{"compound": "*N2H4 → *NH2NH + *H on (CH3)3CN*-precovered Mo(110), 2.9 (CH3)3CN* nm⁻²", "system": "1.75 nm² cell", "method": "RPBE//rev-vdW-DF2", "remark": "any barrier to entering the layer is left out", "transition-state energy relative to the gas-phase reactant [eV]": 0.58}
{"compound": "Cl substituting for Mo at the coincidence interface of tetragonal MoSi2(110) with N-terminated WC-type TaN(0001)", "system": "most stable site, one solute atom per 0.71 nm², matched at 4:9 surface cells, rotated by 0.1°, TaN strained by 2.8% and 2.5%", "method": "DFT-r2SCAN", "remark": "an idealized interface, with no sites tried inside the TaN", "closest Cl-Si separation at the solute atom [Å]": 2.21, "closest Cl-Mo separation at the solute atom [Å]": 2.35, "closest Cl-N separation at the solute atom [Å]": 2.42, "QTAIM charge of the Cl solute [e]": -0.72, "atomic volume of the Cl solute (Voronoi) [Å3]": 15.4}
{"compound": "AlN (P63mc) with Si on 1.39% of the Al sites (6.7×10²⁰ cm⁻³)", "system": "periodic array of neutral dopants, at the undoped r2SCAN lattice, site symmetry m, no spin-orbit coupling", "method": "DFT-r2SCAN", "remark": "not checked against measurements; another form is close in energy, and other methods may prefer it", "net magnetisation per impurity atom [μB]": 1, "local magnetic moment of Si [μB]": 0.10, "magnetic moment on the atoms neighboring Si [μB]": 0.14}
{"compound": "YAG (YAG)", "space_group": "Ia-3d", "system": "Ba at the Al position, on the 24d site with 4 O neighbours at a mean 1.77 Å", "method": "DFT-r2SCAN", "number of singly occupied orbitals in the +1 charge state": 0.0}
{"compound": "water-induced Si-O bond cleavage of the Si(C6H5)(OH)2-OSiH3 cluster (low-k film or silane monolayer model) in aqueous solution", "system": "3 further explicit waters, in pure water, associative path", "method": "r²SCAN-D4/SMD//B3LYP-D4", "remark": "this method missed its lab check; the change with temperature is unreliable", "log10 of the reaction rate per bond in 1/s from the Eyring equation for pure water at 80 °C": 0.1, "log10 of the reaction rate per bond in 1/s from the Eyring equation for pure water at 160 °C": 0.7}
{"compound": "O-site vacancy in amorphous quaternary In–Ga–Zn–O, In:Ga:Zn = 10:1:1", "method": "r²SCAN + transition-state theory", "remark": "a learned potential made the glass; not checked against measurements", "sample-to-sample spread (σ) of the diffusion activation energy Ea, q = +2, over 100–400 °C [eV]": 0.15}
{"compound": "α-cristobalite SiO2(101), reconstructed and bearing NH2, with 0.6 NH2 nm⁻² replaced by F", "system": "1.63 nm² cell", "method": "r²SCAN+rVV10", "remark": "the surface is metastable, as it has a lower form", "back-bond scission count per cell": 0}
{"compound": "rutile TiO2 (110) with no adsorbates", "system": "reaction NH3 → NH2* + H* (dissociative adsorption), 1.15 nm² cell", "method": "ωB97M-V//r²SCAN+rVV10", "remark": "r2SCAN+rVV10 missed its lab check on barriers; sensitive to the slab's thickness", "activation energy from the adsorbed state [eV]": 0.83, "transition-state energy relative to the separated reactants [eV]": -0.59, "ΔE‡_rev [eV]": 0.16}
{"compound": "4H-silicon carbide", "system": "Ti at the Si position adjacent to F at the C position, in its lowest form at each charge", "method": "DD-r²SCAN", "remark": "not checked against measurements", "P_min (q = +3, EF at VBM), lowest principal value of the elastic dipole tensor Pij (P > 0 for expansion) [eV]": 0.2, "elastic dipole P_mid (intermediate eigenvalue, positive for outward expansion of the crystal), charge +3, EF = VBM [eV]": 16.0, "largest elastic dipole eigenvalue at charge +3, Fermi energy at the valence-band maximum (positive if the lattice expands) [eV]": 18.5}
{"compound": "A-type lanthana", "system": "Ni at the La position, charge 0, spin 3/2, about C3v symmetry, nucleus: Ni with 4 O at 1.86 to 1.94 Å, part of the defect and with the most spin", "method": "DD-PBE0 on HSE06 geometries", "net spin within the atom's Voronoi cell [electrons]": 2.056}
{"compound": "a shorted capacitor of polar (Pca21) HfO2 (001) between Hf-ended HfN(111) electrodes", "system": "8 cation planes thick, rock-salt HfN strained to fit the film, abrupt single-domain model, polarization counted from cubic fluorite", "method": "LDA on r²SCAN+rVV10 geometries", "remark": "the same calculation in HSE06 missed its lab check; the electrode is strained by up to 5.8%", "electron injection barrier at the electrode from which the polarization points away [eV]": 0.85, "electron Schottky barrier height with polarization pointing toward the interface [eV]": 1.57, "hole barrier Φh at the interface with negative bound polarization charge [eV]": 3.48, "hole Schottky barrier height with polarization pointing toward the interface [eV]": 2.77}
{"compound": "reaction Al(iPr-amd)(CH3)2* → Al(iPr-amd)(CH3)* + CH3* on Al/Cu-terminated η2-CuAl(001) (axes b < c < a)", "system": "iPr-amd: N,N'-diisopropylacetamidinate", "method": "harmonic transition-state theory on RPBE//rev-vdW-DF2", "300 °C reverse rate constant per site at unit coverages, log10(k/s⁻¹)": 3.1, "log10 of the reactive sticking coefficient at 300 °C": -19.1}
{"compound": "cubic nickel monoaluminide", "space_group": "Pm-3m", "system": "La diffusion via vacancies, on Al's site, paired with a vacancy of Al", "method": "DFT-r2SCAN", "Bader atomic charge of lanthanum in the transition-state configuration [e]": 0.97, "transition-state lanthanum magnetic moment [μB]": 0, "relaxation volume at the saddle point [Å3]": 19.1, "shortest La–Ni separation in the transition-state geometry [Å]": 2.54, "shortest La–Al separation in the transition-state geometry [Å]": 2.98}
{"compound": "gas-phase conversion of Ti(CH3CH(CH3)O)4 to Ti(CH3CH(CH3)O)3(SiH3) by Si2H6 with elimination of SiH3OCH(CH3)2", "method": "ωB97X-D3(BJ)", "Δ‡S at 298 K and 1 bar (singlet PES, referenced to separated reactants) [J/(mol K)]": -206.2, "ZPE(TS) − ΣZPE(isolated reactants) for the singlet path [kJ/mol]": 9.4}
{"compound": "Ru", "space_group": "P63/mmc", "system": "Cl-Cl pair (Cl off-centre on a vacant Ru site), 96-site supercell", "method": "RPBE on rescaled r²SCAN geometries", "remark": "the same calculation in r2SCAN missed its lab check on indium's pairs in Cu and Ag; may include binding to the vacancy beside Cl; the two sharing one site, which wasn't tried, may be lower", "maximum binding energy among the configurations examined (attraction positive) [eV]": 1.067}
{"compound": "the reaction NH3* + I* → NH2* + HI* on Si/Ti-terminated Ti5Si3(0001)", "method": "rev-vdW-DF2", "remark": "this method missed its lab check; the program warned about an electronic state; the saddle has no imaginary mode on a rigid slab; the barrier may be too low, as DFT didn't follow the whole path; a much lower path may exist", "activation barrier with respect to the separately adsorbed reactants [eV]": 2.47}
{"compound": "bare Co(0001) surface", "system": "surface Co atom (bonded to 9 Co, and to F of the adsorbate; 0.2 Å above the adsorbate-free surface's top heavy atom; one of 2 alike) beside intact adsorbed HfF4, coverage 1.19 per nm²", "method": "r²SCAN on r²SCAN+rVV10 geometries", "Q_Bader of Co (ground state) [e]": 0.19, "final-state partial charge on Co from Bader analysis, including the charge of the core hole [e]": 0.07, "m_spin at the Co site (ground state) [μB]": 1.91, "Co local spin moment in the core-ionized state [μB]": 0.58}
{"compound": "hexagonal zirconium", "space_group": "P6_3/mmc", "system": "Na solute", "method": "PBEsol on r²SCAN geometries", "remark": "the same calculation in r2SCAN missed its lab check on differences between solutes", "equilibrium activation energy for diffusion by the vacancy mechanism, relative to its most stable site [eV]": 2.61}
{"compound": "gaseous IrCp(NCMe)", "system": "name: (acetonitrile)(cyclopentadienyl)iridium", "method": "r²SCAN-D4//ωB97X-D3(BJ)", "remark": "not checked against measurements; the ion may have a lower form", "adiabatic EA [eV]": 0.61}
{"compound": "amorphous In-Ga-Zn oxide (In:Ga:Zn = 1:3:6)", "system": "In atom (bonded to 5 O and 1 H; to 6 O without the defect; 2.09 Å from the defect) at an O vacancy holding two H (charge +2; as one H on metal and a hydroxyl; the missing O was bonded to 3 In and 1 Zn; nearest metals In at 2.2 Å, In at 2.4 Å, Zn at 2.5 Å, In at 3.1 Å and In at 3.2 Å)", "method": "DFT-r2SCAN", "remark": "such values missed their lab check, which had only other elements; a learned potential made the glass", "¹¹⁵In C_Q [MHz]": 212, "EFG tensor asymmetry": 0.17}
{"compound": "MeCp-precovered Rh(111) (1.9 ligands/nm²) with adsorbed C2H5", "system": "1.57 nm² cell", "method": "r²SCAN+rVV10//rev-vdW-DF2", "remark": "the same calculation in rev-vdW-DF2 missed its lab check on clean surfaces; the slab's lower magnetic state isn't used", "energy of formation from CH4(g) and H2(g) [eV]": 1.04}
{"compound": "non-crystalline In–Ga–Zn oxide with [In]:[Ga]:[Zn] = 1:4:1", "system": "Ga atom (bonded to 5 O at 1.83 to 2.17 Å) (the higher in coupling of 2 such), defect-free, quenched sample 7", "method": "LAK on r²SCAN geometries", "remark": "such values missed their lab check; a learned potential made the glass", "⁷¹Ga quadrupole coupling C_Q (eQV_zz/h) [MHz]": 21.8}
{"compound": "Al–Cl bond cleavage in Al(CH3CH(CH2)CH3)Cl* to give Al(CH3CH(CH2)CH3)* and Cl* on Al-terminated Ni2Al3(10-11)", "method": "harmonic transition-state theory on RPBE//rev-vdW-DF2", "log₁₀ of the forward rate constant kf (s⁻¹) at 200 °C": 12.9, "log₁₀ of the forward rate constant kf (s⁻¹) at 300 °C": 12.8, "log₁₀ of the forward rate constant kf (s⁻¹) at 400 °C": 12.8, "300 °C reverse rate constant per site at unit coverages, log10(k/s⁻¹)": 7.9}
{"compound": "amorphous Ga-Zn mixed oxide with a molar Ga-to-Zn ratio of 1:1", "system": "Zn atom (bonded to 4 O; 4.00 Å from the defect) at an O vacancy (charge 0; the missing O was bonded to 2 Ga and 1 Zn; nearest metals Ga at 1.5 Å, Ga at 1.6 Å, Zn at 2.3 Å, Zn at 3.3 Å and Ga at 3.6 Å)", "method": "DFT-r2SCAN", "remark": "not checked against measurements; a learned potential made the glass; with the core hole its sign may differ", "initial-state Zn 1s core-level binding energy shift relative to the Zn average in the defect-free film [eV]": 0.02, "initial-state Zn 1s core-level binding energy shift relative to the same atom in the defect-free structure [eV]": -0.09}